First-principles data

formula & space group & case & method & remark & top zone-centre optical mode [1/cm] \\
\hline
IrAuCu2 & R3m & on the lattice of NiAuCu2 & r²SCAN & without LO-TO splitting & 300 \\
CaIr2As2 & I4/mmm & on the lattice of SrIr2As2 & PBEsol & without LO-TO splitting & 256 \\
TlTeS & P1 & +2.25% (001) biaxial strain & r²SCAN & without LO-TO splitting & 333 \\
Ta5W & P-3m1 & at 16 GPa & HSE06 & without LO-TO splitting & 197 \\
Co$_{2}$MnIn & Fm$\bar{3}$m & - & LDA & without LO-TO splitting & 254 \\
AuAlS$_{2}$ & P6$_{3}$/mmc & - & PBEsol+D3(BJ) & without LO-TO splitting & 522 \\
LiIrBi$_{2}$O$_{6}$ & R3 & -1.2% (11$\bar{2}$0) biaxial strain & PET-OMat-S (machine-learned potential) & without LO-TO splitting & 606 \\
La$_{2}$YAlO$_{6}$ & R$\bar{3}$ & - & PBEsol & without LO-TO splitting & 680 \\